Computed values

r²SCAN run on BaSiN₂(010) surface in Cmce finished: surface formation energy = 0.5 J/m^2
r²SCAN run on Sr2CuMnO3S in P4/nmm, (102) surface finished: surface formation energy = 0.8 J/m^2